According to DD-PBE0 on HSE06 geometries, an O–H defect pair (O(i)–H(i)) in silicon (charge 0, spin 1/2, about Cs symmetry, nucleus: Si with 4 Si at 2.34 to 2.36 Å, 5.67 Å from the atom with the most spin) (remark: this charge is never the stable one; probably depends on the cell's size; the isotropic part lacks core polarization) has a ²⁹Si isotropic hyperfine coupling constant of -23.5 MHz and a ²⁹Si dipolar hyperfine coupling T (A∥ = a_iso + 2T) of -0.40 MHz.